ZrS2(0001) (P-3m1) deposited on SrSb2O6(11-20) (P-31m) | r2SCAN+rVV10 | ideal work of separation (W_sep) 0.286 J m-2 | smallest cross-interface atomic separation 2.89 angstrom | interface dipole potential -0.195 eV
In(110) (I4/mmm) deposited on GdTaO4(11-1) (P2/c) | r2SCAN+rVV10 (remark: this method failed a lab check: work of separation) | ideal work of separation (W_sep) 0.444 J m-2